compound; space group; method; volume [Å³ per atom]
GdHfTaO6; P2_1/c; r2SCAN; 12.7
ThAgPO; P4/nmm; r2SCAN; 17.4